Computed values

O3 Ti1 V1(0001) (space group R-3, no. 148), V-terminated, with 3 O beneath by r2SCAN+U → sphere-integrated magnetic moment of the topmost vanadium atoms 1.95 Bohr magnetons